When MgZnO2 (Pmc21) with Ce on 6.25% of the Mg sites (1.3×10²¹ cm⁻³) (ordered alloy, periodic array of neutral dopants, at the undoped r2SCAN lattice, no spin-orbit coupling) is calculated with HSE06 on r2SCAN geometries (remark: not checked against measurements), the theoretical mean energy of the majority-spin Ce f level in the gap (above the valence band edge) is 2.44 eV, the theoretical bottom of the majority-spin Ce f level in the gap (above the valence band edge) is 2.43 eV, the theoretical top of the majority-spin Ce f level in the gap (above the valence band edge) is 2.44 eV, the filling of the majority-spin Ce f level in the gap is 100 % and the share on Ce of the majority-spin Ce f level in the gap is 99 %. We ran r²SCAN on a Ga atom (bonded to 5 O; 1.99 Å from the defect) at an O vacancy with two H 2.7 and 4.2 Å away (charge +2; as one H on metal and a hydroxyl; the missing O was bonded to 3 Ga; the metals nearest to the vacant site are Ga at 2.0 Å, Ga at 2.1 Å, Ga at 2.4 Å, Ga at 2.8 Å and Ga at 3.4 Å) in amorphous Ga-Zn-O with Ga:Zn = 5:1 (remark: not checked against measurements; a learned potential made the glass; without the cell's charged background, about 0.2 eV higher per unit of positive charge; with the core hole its sign may differ) and found that its initial-state Ga 1s core-level binding energy shift relative to the Ga average in the defect-free film is 0.62 eV and its Ga 1s BE shift (initial state only, same atom, defective minus pristine) is 0.75 eV. We ran HSE06 on the complex formed by a substitutional Pt atom and a substitutional Sn atom (Pt_Si–Sn_Si) in Si (charge +1, spin 1/2, about Cs symmetry, nucleus: Si with 4 Si at 2.35 Å, 3.76 Å from the atom with the most spin, mean of 2 alike) (remark: the isotropic part lacks core polarization) and found that its weakest principal silicon-29 hyperfine coupling is -11.9 MHz, its ²⁹Si A-tensor principal component of second-largest magnitude is -12.4 MHz and its ²⁹Si principal hyperfine coupling constant of largest magnitude is -24.4 MHz. We ran DD-RSH-CAM on a Cr dopant on a W site (Cr_W) in 2H-WSe2 [P6_3/mmc] (remark: this method missed its lab check on levels) and found that its zero-phonon line for hole capture in charge state -1 is 0.87 eV, its reorganization energy for hole capture by the q = -1 defect is 0.09 eV, its mean energy of the phonons coupled to hole capture by a centre of charge -1 is 19 meV, its lower-bound estimate of the Huang–Rhys parameter S for hole trapping in charge state -1 is 4.9, its classical activation barrier to radiationless hole capture at a centre of charge -1 is 1.68 eV and its emission peak energy for radiative hole capture in charge state -1 is 0.78 eV. When a non-defective Si-O bond near the interface of a nitrided SiO2 layer on Si(001) (0.9 Å into the amorphous SiO2 from interface 1, total charge 0, reaction: among the atoms of Si-O + H2O, a step that breaks O-H and forms Si-O and O-H) is calculated with HSE06 (remark: one path at one site in one model; the reactants have a lower arrangement; not checked against measurements), the energy change of the reaction (products minus reactants) is 1.62 eV. When one Pb atom on free-standing monolayer 1H-WS2 with two neighbouring S vacancies in the upper face (where it lands from above, in a periodic sheet of 79 atoms) is calculated with r2SCAN+rVV10, the top filled electronic level, measured from the vacuum level on the side where the atom sits is -5.18 eV and the lowest unoccupied level relative to vacuum on the atom side is -4.70 eV. We ran r²SCAN on a Ga atom (bonded to 5 O; 3.66 Å from the defect) at an O vacancy holding one H (charge -1; as H on metal; the missing O was bonded to 3 In and 1 Ga; nearest metals Ga at 1.8 Å, In at 2.2 Å, In at 2.4 Å, In at 2.7 Å and Ga at 2.8 Å) in amorphous In-Ga-O with In:Ga = 1:2 (remark: such values missed their lab check; a learned potential made the glass; metals trap two of the electrons, and in HSE06 such forms are almost never as stable as charge +1; includes a lasting rearrangement of the glass; the sign means little, as η is near 1) and found that its ⁷¹Ga C_Q is 8.4 MHz and its η (EFG) is 0.96. When a Ga atom (bonded to 4 O; 3.54 Å from the defect) at an O vacancy (charge +2; the missing O was bonded to 1 In, 1 Ga and 2 Zn; nearest metals Ga at 2.0 Å, Zn at 2.1 Å, Zn at 2.5 Å, In at 2.7 Å and Ga at 3.5 Å) in amorphous In-Ga-Zn-O (In:Ga:Zn = 1:3:2) is calculated with r²SCAN (remark: such values missed their lab check; a learned potential made the glass; includes a lasting rearrangement of the glass), the ⁷¹Ga C_Q is -16.4 MHz and the η (EFG) is 0.56. When a Hf atom (bonded to 5 O at 1.95 to 2.31 Å and 1 S at 2.52 Å; 2.3 Å from the defect's centre; 2.2 Å into the amorphous HfO2 from the interface) at an O vacancy (charge 0; 1.1 Å into the amorphous HfO2 from the interface) in a stack of amorphous HfO2 on monolayer MoS2 is calculated with HSE06 ΔSCF on HSE06+D3(BJ) geometries (remark: atoms' shifts narrowly missed their lab check; one small model of the interface; includes a wider rearrangement of the stack; atoms move off their sites; the frozen core made Hf's shifts 21% too large in test molecules), the hafnium 4f binding energy minus its average over the interior of the amorphous HfO2 lacking the defect is -0.83 eV. When gaseous SbH(NHMe)2 (name: hydridobis(methylamido)antimony) is calculated with binary-encounter-Bethe (BEB) theory on G0W0 levels//ωB97X-D3(BJ) (remark: not checked against measurements), the total electron ionization cross section at 10 eV is 0.425 Å², the total electron ionization cross section at 12 eV is 1.42 Å², the total electron ionization cross section at 15 eV is 3.36 Å², the total electron ionization cross section at 20 eV is 7.19 Å², the total electron ionization cross section at 30 eV is 12.4 Å² and the total electron ionization cross section at 50 eV is 16.3 Å². When an isolated Rh atom dissolved in borosilicate glass (B/Si = 4/15) (in charge state +2, EF = (E_VBM + E_CBM)/2, averaged over the most favourable site per cell) is calculated with r2SCAN+rVV10 on r2SCAN geometries (remark: not checked against measurements; the glass is a bond-switching model), the insertion energy relative to bulk Rh is 6.41 eV and the insertion energy relative to an isolated Rh atom is 0.62 eV. We ran r2SCAN+rVV10 on the band of the C-C stretch of CH bonded to two C and Co (mixed with the bend of CH bonded to two C and Co; the higher in wavenumber of 2 such; 2 modes per cell) at the reacting site after the step CoCp(CO)2 → Co(C5H5)(CO)* + CO* on uncovered (111) face of rhodium (cell area 1.0 nm²) (remark: such values missed their lab check in r2SCAN+rVV10; the product may have lower forms) and found that its minimum harmonic wavenumber among the band's modes is 1364 cm-1 and its harmonic frequency ω of the band's highest-frequency mode is 1372 cm-1. We ran PBE0-D3(BJ) on r2SCAN+rVV10 geometries on the reaction Ge-S + H2 → Ge-H + H-S of one molecule with one Ge-S bond in GeS2 in non-crystalline form (one site picked for a low-lying product, d(Ge–S) = 2.14 Å, ∠Ge–S–Ge = 104°, attacked Ge bound to 3 S, leaving S to 2 Ge) (remark: a learned potential made the glass; the attacked bond doesn't fully break) and found that its theoretical band gap Eg at Γ for the transition structure is 2.75 eV and its theoretical band gap Eg of the simulation cell (Γ point, product) is 3.24 eV. We ran r2SCAN+rVV10//rev-vdW-DF2 on the reaction SiH4* → SiH3* + H* on Si-terminated tetragonal MoSi2(112) precovered with 1.8 C6H6 per nm² (1.65 nm² cell) (remark: the same calculation in rev-vdW-DF2 missed its lab check on clean surfaces' barriers) and found that its barrier height from the adsorbed reactant to the transition state is 0.50 eV and its saddle-point energy with respect to the gaseous reactant is 0.21 eV. When a surface Ti atom (bonded to 5 O, and to O of the adsorbate; 1.6 Å below the adsorbate-free surface's top heavy atom) beside intact adsorbed H2O2 on hydroxylated anatase TiO2(001), with 4.7 terminal OH per nm² (coverage 0.78 per nm²) is calculated with r2SCAN+rVV10 (remark: the real surface's full reconstruction is left out), the shortest Ti–O bond length is 1.82 angstrom, the longest Ti–O bond is 1.96 angstrom and the Ti(surface)-O(adsorbate) bond distance is 2.26 angstrom. When the reaction Cu(acac)2* → Cu(acac)* + acac* on Al-terminated θ-CuAl2(001) precovered with 2.7 C2H5 per nm² (1.83 nm² cell, acac: acetylacetonate) is calculated with harmonic transition-state theory on r2SCAN+rVV10//rev-vdW-DF2 (remark: the same calculation in rev-vdW-DF2 missed its lab check on clean surfaces' barriers; the surface itself rearranges; it may split as it lands; the saddle has no imaginary mode on a rigid slab; an earlier saddle may be higher; may be too fast, as any rise to the separated fragments isn't counted), the log₁₀ of the forward rate constant kf (s⁻¹) at 200 °C is 6.0 and the log₁₀ of the forward rate constant kf (s⁻¹) at 300 °C is 7.2.